AlB2-type VB2 [P6/mmm]
functional: r²SCAN+D4
cell length a: 2.977 Å
unit-cell parameter c: 2.996 Å
observed: a = 2.998, c = 3.055 Å (C32 (AlB2 type))